Compound, Space group, Case, Theory, Remark, Result, experiment
tetragonal PbCaCl₄, #123, -, DFT-LDA, -, lowest zone-centre optic mode frequency (negative when imaginary) 67.54 cm⁻¹; average electronic part of the relative permittivity 4.183; orientationally averaged refractive index in the long-wavelength limit 2.045; birefringence n∥ − n⊥ relative to the optic axis 0.004, -
hexagonal GaPt₂Hf, #194, same cell size and shape as TiPt₂Ga, HSE06 hybrid DFT, -, lowest zone-centre optic mode frequency (negative when imaginary) 69.56 cm⁻¹, -
hexagonal ZnBaGe, #187, -, HSE06 hybrid DFT, -, DOS within ~0.2 eV of EF 0.260 states/eV per atom; mean Fermi speed 1.965 10⁵ m/s, -
tetragonal AlSr₂O₃H, #107, -, DFT (PBEsol), without LO-TO splitting, highest optical phonon frequency at Γ 926 cm⁻¹, -
tetragonal GaInLi₂Se₄, #82, pressurized to 6 GPa, HSE06 hybrid DFT, -, theoretical VBM–CBM gap 3.2 eV, -
tetragonal GaAgS₂, -, -, PET-OMAD-S (machine-learned potential), -, modulus of rigidity (Hill average) 20.23 GPa; Young's modulus E in the Hill approximation 55.24 GPa; C11 88.95 GPa; C12 64.01 GPa; C13 58.10 GPa; C33 80.43 GPa, "shear modulus = 19 GPa, Young's modulus = 52 GPa, C11 = 87.9 GPa (chalcopyrite, Brillouin scattering), C12 = 58.4 GPa (tetragonal, single crystal, 298 K), C13 = 59.2 GPa (chalcopyrite, Brillouin scattering), C33 = 75.8 GPa (tetragonal, single crystal, 298 K)"
orthorhombic PbCdCu₂S₂Se₂, #42, -, r2SCAN meta-GGA, without LO-TO splitting, highest optical phonon frequency at Γ 273 cm⁻¹, -
tetragonal CuIrNb₂, #123, same cell size and shape as Nb₂IrPd, DFT (PBEsol), -, room-temperature resistivity 27 micro-ohm cm, -
rhombohedral ordered Bi₂Se₀.₅Te₂.₅, #166, uniaxial strain ε = +1.6% along [11̄00], HSE06 hybrid DFT, -, theoretical minimum direct band gap 0.628 eV, -
monoclinic AuAgGe₂Se₂S₄, #8, -, HSE06+D3(BJ), -, theoretical VBM–CBM gap 0.0 eV, -
ZrTa3Ge2, Fmm2, -, HSE06 hybrid DFT, -, DOS within ~0.2 eV of EF 0.448 states/eV per atom, -
SnSTe, C2/m, +0.8% biaxial strain in the (100) plane, r2SCAN+rVV10, -, distance from Sn to its farthest first-shell neighbor 2.911 Å; relative change in the (100) interplanar spacing -0.781 %, -
trigonal Ti₄CN₃, #164, -, r2SCAN+SOC, -, ΔEf -1.6 eV atom⁻¹, -
orthorhombic CuTa₄, #69, -, PET-OMAD-S (machine-learned potential), -, volume per atom 17 Å³ per atom, -
Cs2H2FI3, Fmm2, -, DFT (PBEsol), -, ΔEf -1.3 eV atom⁻¹, -
trirutile Bi₂MgO₆, -, uniaxial strain ε = +1% along [001], PET-OMat-S+D3(BJ) (machine-learned potential), -, volume per atom 13 Å³ per atom, -
WSiO4, I41md, -, DFT (PBEsol), -, theoretical VBM–CBM gap 0.3 eV, -
In2Al3P2Sb3, R3m, at 1 GPa, CAM-B3LYP, -, theoretical minimum direct band gap 2.970 eV, -
tetragonal ZnRuCa₂O₆, #87, same cell size and shape as Sr₂RuZnO₆, optB86b-vdW, -, DOS within ~0.2 eV of EF 0.419 states/eV per atom; DOS spin polarization near EF 95.96 %; largest local magnetic moment (spin contribution) 1.282 μB, -
tetragonal Li₂BeBr₄, #121, -, DFT (PBEsol), -, average electron effective mass 0.37 mₑ, -
monoclinic As₂SO₆, #15, -, HSE06 hybrid DFT, -, theoretical minimum direct band gap 5.216 eV, -
WAl, Fd-3m, -, r2SCAN meta-GGA, doubtful: two programs disagree under PBEsol, total EPC strength λ 0.203, -
orthorhombic MgCa₂PAs, #36, +1.6% equibiaxial strain in (010), DFT-LDA, -, theoretical VBM–CBM gap 1.1 eV, -
Hf4RuAl, I422, -, HSE06 hybrid DFT, -, volume per atom 20 Å³ per atom, -
hexagonal VInSe₂, #187, -, DFT-LDA, -, DOS within ~0.2 eV of EF 0.558 states/eV per atom; mean Fermi speed 3.508 10⁵ m/s, -
LiNO3, R-3c, -, DFT (PBEsol), -, theoretical VBM–CBM gap 3.1 eV, -
YCo2NiB, P4/mmm, -, r2SCAN meta-GGA, without LO-TO splitting, highest optical phonon frequency at Γ 607 cm⁻¹, -
rhombohedral Pb₂ScLiO₆, #146, -, MS0, doubtful, directionally averaged hole effective mass (harmonic mean) 3.678 mₑ, -
zinc-blende CdS, #216, -0.5% equibiaxial strain in (110), DD-PBE0, -, theoretical VBM–CBM gap 2.1 eV, "unstrained CdS (sphalerite, F-43m): band gap = 2.42 eV (298 K)"
LaAg2GaS4, I-4, -, DFT (PBEsol), -, lowest zone-centre optic mode frequency (negative when imaginary) 24.45 cm⁻¹; average electronic part of the relative permittivity 7.055; orientationally averaged refractive index in the long-wavelength limit 2.656, -
tetragonal Al₂CO, #122, -, DFT (PBEsol), -, theoretical minimum direct band gap 2.184 eV, -
orthorhombic Sc₄Sb₂AsTe, #65, -, HSE06 hybrid DFT, without LO-TO splitting, highest optical phonon frequency at Γ 261 cm⁻¹, -